DFT results

DFT-PBE run on LiTl2InF6 (space group Fm-3m), +1% uniaxial strain along [001] finished: energy difference ΔE with respect to the unstrained lattice = 0.032 meV per atom, σ (uniaxial, tension positive) = 0.099 GPa
DFT-PBEsol run on ordered Hf0.5Zr0.5MoN2 (space group Cm, monoclinic) finished: DOS near E_F (about ±0.4 eV) = 0.245 states/eV per atom, energy relative to the Pmm2 ordering with 46% unlike pairs = -170.9 meV per atom
RPBE run on ordered GaSe0.5S0.5, two-dimensional (2D) nanosheet, both in-plane lattice constants changed by +0.5% (remark: doubtful) finished: electron affinity = 4.10 eV
DFT-PBE run on CoPtGeSi (space group P2_1, monoclinic) finished: average distance from the Pt site to its 13 nearest neighbors = 2.842 Å
GFN1-xTB (tight binding) run on ordered AlAs0.875Sb0.125 (space group Pm, monoclinic), under uniaxial strain of +2.4% in the [010] direction, other dimensions fixed finished: energy difference ΔE with respect to the unstrained lattice = 3.954 meV per atom, σ (uniaxial, tension positive) = 2.313 GPa
DFT (LDA) run on Ga (space group Cmce, orthorhombic), uniaxial strain ε = +2% along [010] finished: lowest zone-centre optic mode frequency (negative when imaginary) = 59.49 cm-1
DFT-PBEsol run on Fe5CoNi2B8 (space group Pm, monoclinic), under uniaxial strain of +2% in the [100] direction, other dimensions fixed finished: DOS near E_F (about ±0.4 eV) = 0.640 states/eV per atom, spin polarization P close to the Fermi level = -47.65 %, largest atomic spin magnetic moment = 1.082 μ_B, energy difference ΔE with respect to the unstrained lattice = 3.569 meV per atom, σ (uniaxial, tension positive) = 7.410 GPa
DFT-r2SCAN run on GdInN2 (space group R-3m, rhombohedral) finished: total magnetic moment per atom = 1.75 μB/atom
optB88-vdW run on ZrCl4 (space group P2/c, monoclinic), uniaxial strain ε = -1% along [100] finished: energy difference ΔE with respect to the unstrained lattice = 0.208 meV per atom, σ (uniaxial, tension positive) = -0.243 GPa
PET-MAD-S 1.6 (machine-learned potential) run on TlInN2 (space group P3m1, trigonal) finished: Voigt–Reuss–Hill shear modulus = 43.56 GPa, E_VRH = 116.3 GPa, C11 = 183.0 GPa, C12 = 95.75 GPa, C13 = 76.76 GPa, C33 = 192.1 GPa
rSCAN run on Bi2InSbTe6, two-dimensional (2D) nanosheet, both in-plane lattice constants changed by +0.5% (remark: doubtful) finished: ionization energy = 5.40 eV
DFT-PBE run on Co4Cr4Ge7 (space group I4/mmm, tetragonal) finished: volume per atom = 13.6 Å³/atom